Calculated properties

[r2SCAN] BHf2Pb (P6_3/mmc, no. 194): bulk modulus = 113 GPa
[r2SCAN] Be2CGe2Th3 (R-3m, no. 166): bulk modulus = 120 GPa
[r2SCAN] B2Cr3Mn (F222, no. 22): bulk modulus = 237 GPa
[r2SCAN] MoNiSi (P-62m, no. 189): bulk modulus = 246 GPa
[PBE] GdOs2 (P63/mmc): bulk modulus = 204 GPa
[r2SCAN] BeCoFeV (F-43m, no. 216): bulk modulus = 245 GPa
[r2SCAN] Ba2LaNbO6 (C2/m): bulk modulus = 129 GPa
[r2SCAN+rVV10] SrPdF6 (R-3): bulk modulus = 30 GPa
[PBE] H2Mn3Re (P-3m1, no. 164): bulk modulus = 275 GPa
[r2SCAN+U] α-NaMnO2 (C2/m): bulk modulus = 105 GPa
[r2SCAN] InOSr3 (Pm-3m, no. 221), spin polarisation off: bulk modulus = 43 GPa
[r2SCAN+rVV10] GaTe2Tl (I4/mcm, no. 140): bulk modulus = 29 GPa
[PBE] Ga11Zn3Zr4 (Pmmm, no. 47): bulk modulus = 91 GPa
[r2SCAN] CaCu2F8 (I422, no. 97): bulk modulus = 39 GPa
[r2SCAN] HfSe3Tl2 (P2_1/m, no. 11): bulk modulus = 27 GPa
[r2SCAN] Ge2Rh2Y (I4/mmm, no. 139): bulk modulus = 145 GPa
[r2SCAN] Cl4CsOU (P4/mcc, no. 124): bulk modulus = 18 GPa
[r2SCAN+rVV10] Hg2CdZnPo4 (I-42m): bulk modulus = 34 GPa
[r2SCAN] CoNiSi (Pnma, no. 62): bulk modulus = 210 GPa
[r2SCAN] MgTa2S4 (Pnnm): bulk modulus = 91 GPa
[r2SCAN] GeMnPt (Pnma, no. 62): bulk modulus = 138 GPa
[r2SCAN] C2LaNi (Cc, no. 9): bulk modulus = 142 GPa
[r2SCAN] EuLiS2 (R-3m, no. 166): bulk modulus = 44 GPa
[r2SCAN] GdCo2Ni2B4 (Pmmn): bulk modulus = 223 GPa